We ran r2SCAN meta-GGA on Sr2MgPd3Sn4 (space group P-4m2) and found that its absolute value of eQV_zz/h at the magnesium nucleus is 1.45 MHz and its max. NQR freq. (Mg) is 0.435 MHz.
We ran r²SCAN+rVV10 on C14H15NO2 (space group Aea2) and found that its absolute value of eQV_zz/h at the nitrogen nucleus is 5.50 MHz and its max. NQR freq. (N) is 4.23 MHz.
We ran r2SCAN meta-GGA on Zr3ZnIn (space group P21/m) and found that its absolute value of eQV_zz/h at the indium nucleus is 159 MHz and its max. NQR freq. (In) is 26.2 MHz.
We ran r²SCAN+rVV10 on K2NaTlAs2 (space group Ibam) and found that its absolute value of eQV_zz/h at the arsenic nucleus is 150 MHz and its max. NQR freq. (As) is 75.0 MHz.
When Ti3Zn2In2 (space group Cmmm) is calculated with r2SCAN meta-GGA, the absolute value of eQV_zz/h at the indium nucleus is 217 MHz and the max. NQR freq. (In) is 35.7 MHz.
When K2Sc(CO3)(PO4) (space group P2_1/m, no. 11) is calculated with r2SCAN meta-GGA, the absolute value of eQV_zz/h at the scandium nucleus is 8.67 MHz, the max. NQR freq. (Sc) is 1.83 MHz, the electric field gradient Vzz at C is 2.91 ×10²¹ V/m², the EFG asymmetry parameter η at the C site is 0.41, the electric field gradient Vzz at P is -1.49 ×10²¹ V/m² and the EFG asymmetry parameter η at the P site is 0.13.
When C12H12CuN2O2S (space group P-1) is calculated with r²SCAN+rVV10, the absolute value of eQV_zz/h at the sulfur nucleus is 35.4 MHz and the max. NQR freq. (S) is 17.7 MHz.
We ran r2SCAN meta-GGA on TmTiGe (space group P4/nmm, no. 129) and found that its absolute value of eQV_zz/h at the germanium nucleus is 6.28 MHz and its max. NQR freq. (Ge) is 1.05 MHz.
When ZnInGaSe2S2 (space group P1, no. 1) is calculated with r2SCAN meta-GGA, the absolute value of eQV_zz/h at the indium nucleus is 25.1 MHz, the max. NQR freq. (In) is 4.17 MHz, the electric field gradient Vzz at Ga is 0.99 ×10²¹ V/m², the EFG asymmetry parameter η at the Ga site is 0.70, the absolute value of eQV_zz/h at the gallium nucleus is 4.08 MHz and the max. NQR freq. (Ga) is 2.20 MHz.
When SrCl2·6H2O (space group P321, no. 150) is calculated with r²SCAN+rVV10, the absolute value of eQV_zz/h at the chlorine nucleus is 4.69 MHz and the max. NQR freq. (Cl) is 2.35 MHz.
We ran r2SCAN meta-GGA on Ba2InZrO6 (space group P4/mmm, no. 123) and found that its absolute value of eQV_zz/h at the indium nucleus is 23.2 MHz and its max. NQR freq. (In) is 3.87 MHz.
We ran r2SCAN meta-GGA on Mn3Ni9Ga3Al (space group Pm-3m, no. 221) and found that its absolute value of eQV_zz/h at the gallium nucleus is 1.33 MHz, its max. NQR freq. (Ga) is 0.666 MHz and its electric field gradient Vzz at Al is 0.00 ×10²¹ V/m².
We ran r²SCAN+U+rVV10 on KCu2TcBr8 (space group P-1, no. 2) and found that its absolute value of eQV_zz/h at the copper nucleus is 29.6 MHz, its max. NQR freq. (Cu) is 16.2 MHz, its electric field gradient Vzz at Tc is -6.85 ×10²¹ V/m², its EFG asymmetry parameter η at the Tc site is 0.53, its absolute value of eQV_zz/h at the technetium nucleus is 21.4 MHz and its max. NQR freq. (Tc) is 3.48 MHz.
We ran r²SCAN+rVV10 on In2HfI2Br4 (space group C2/m, no. 12) and found that its absolute value of eQV_zz/h at the hafnium nucleus is 897 MHz, its max. NQR freq. (Hf) is 192 MHz, its electric field gradient Vzz at I is 15.5 ×10²¹ V/m², its EFG asymmetry parameter η at the I site is 0.16, its absolute value of eQV_zz/h at the iodine nucleus is 258 MHz and its max. NQR freq. (I) is 76.9 MHz.
When ZrNiIn (space group P-62m, no. 189) is calculated with r2SCAN meta-GGA, the absolute value of eQV_zz/h at the indium nucleus is 97.2 MHz and the max. NQR freq. (In) is 15.3 MHz.
We ran r²SCAN+rVV10 on LuScS2Cl2 (space group Pmm2, no. 25) and found that its absolute value of eQV_zz/h at the scandium nucleus is 5.73 MHz and its max. NQR freq. (Sc) is 1.19 MHz.
We ran r2SCAN meta-GGA on Ca2IrPdN (space group P4/mmm, no. 123) and found that its absolute value of eQV_zz/h at the nitrogen nucleus is 1.92 MHz and its max. NQR freq. (N) is 1.44 MHz.
When CuC5NH5Cl3 (space group P-1) is calculated with r²SCAN+rVV10, the absolute value of eQV_zz/h at the copper nucleus is 62.4 MHz and the max. NQR freq. (Cu) is 31.2 MHz.
When BiZnO2F (space group P4mm) is calculated with r2SCAN meta-GGA, the absolute value of eQV_zz/h at the zinc nucleus is 8.87 MHz, the max. NQR freq. (Zn) is 2.66 MHz, the electric field gradient Vzz at O is 3.55 ×10²¹ V/m², the EFG asymmetry parameter η at the O site is 0.57, the absolute value of eQV_zz/h at the oxygen nucleus is 2.20 MHz and the max. NQR freq. (O) is 0.624 MHz.
When MgPdPt3 (space group P2_1/m, no. 11) is calculated with r2SCAN meta-GGA, the absolute value of eQV_zz/h at the palladium nucleus is 47.7 MHz and the max. NQR freq. (Pd) is 13.9 MHz.
When CaHf2N3 (space group P6_3/mmc, no. 194) is calculated with r2SCAN meta-GGA, the absolute value of eQV_zz/h at the hafnium nucleus is 350 MHz and the max. NQR freq. (Hf) is 74.9 MHz.
We ran r2SCAN meta-GGA on NiCuZn2 (space group Cmmm, no. 65) and found that its absolute value of eQV_zz/h at the copper nucleus is 12.5 MHz, its max. NQR freq. (Cu) is 6.46 MHz, its electric field gradient Vzz at Zn is -2.37 ×10²¹ V/m², its EFG asymmetry parameter η at the Zn site is 0.71, its absolute value of eQV_zz/h at the zinc nucleus is 7.00 MHz and its max. NQR freq. (Zn) is 1.94 MHz.
When HfTaMo14 (space group Cmmm) is calculated with r2SCAN meta-GGA, the absolute value of eQV_zz/h at the tantalum nucleus is 181 MHz and the max. NQR freq. (Ta) is 38.8 MHz.
We ran r2SCAN meta-GGA on NbSbO5 (space group C2/c) and found that its absolute value of eQV_zz/h at the antimony nucleus is 118 MHz and its max. NQR freq. (Sb) is 32.8 MHz.
When C2H8Cl3MnN (space group P21/c) is calculated with r²SCAN+rVV10, the absolute value of eQV_zz/h at the manganese nucleus is 12.8 MHz and the max. NQR freq. (Mn) is 3.43 MHz.
We ran r2SCAN meta-GGA on Sc2Ru3Si (space group P6_3/mmc, no. 194) and found that its absolute value of eQV_zz/h at the ruthenium nucleus is 103 MHz, its max. NQR freq. (Ru) is 28.8 MHz, its electric field gradient Vzz at Si is -3.11 ×10²¹ V/m² and its EFG asymmetry parameter η at the Si site is 0.00.
We ran r2SCAN meta-GGA on LiSc2SbO6 (space group R3, no. 146) and found that its absolute value of eQV_zz/h at the antimony nucleus is 15.2 MHz and its max. NQR freq. (Sb) is 4.56 MHz.
When Ba2MgAu3Sb4 (space group P-4m2, no. 115) is calculated with r²SCAN+rVV10, the absolute value of eQV_zz/h at the magnesium nucleus is 2.58 MHz and the max. NQR freq. (Mg) is 0.773 MHz.
When CaLaIrCu (space group Amm2, no. 38) is calculated with r2SCAN meta-GGA, the absolute value of eQV_zz/h at the lanthanum nucleus is 19.2 MHz, the max. NQR freq. (La) is 3.83 MHz, the electric field gradient Vzz at Cu is -4.58 ×10²¹ V/m², the EFG asymmetry parameter η at the Cu site is 0.97, the absolute value of eQV_zz/h at the copper nucleus is 24.3 MHz and the max. NQR freq. (Cu) is 14.0 MHz.
We ran r2SCAN meta-GGA on Ca2Ag4InGa3 (space group P-4m2, no. 115) and found that its absolute value of eQV_zz/h at the indium nucleus is 125 MHz and its max. NQR freq. (In) is 20.8 MHz.
When MnNi2Ga2 (space group P-3m1) is calculated with r2SCAN meta-GGA, the absolute value of eQV_zz/h at the nickel nucleus is 2.36 MHz, the max. NQR freq. (Ni) is 1.18 MHz, the electric field gradient Vzz at Ga is -7.03 ×10²¹ V/m², the EFG asymmetry parameter η at the Ga site is 0.00, the absolute value of eQV_zz/h at the gallium nucleus is 29.1 MHz and the max. NQR freq. (Ga) is 14.5 MHz.
We ran r2SCAN meta-GGA on Mg2GaVN4 (space group Pmn2_1, no. 31) and found that its absolute value of eQV_zz/h at the gallium nucleus is 7.98 MHz, its max. NQR freq. (Ga) is 4.22 MHz, its electric field gradient Vzz at V is 3.03 ×10²¹ V/m², its EFG asymmetry parameter η at the V site is 0.63, its absolute value of eQV_zz/h at the vanadium nucleus is 3.82 MHz and its max. NQR freq. (V) is 0.783 MHz.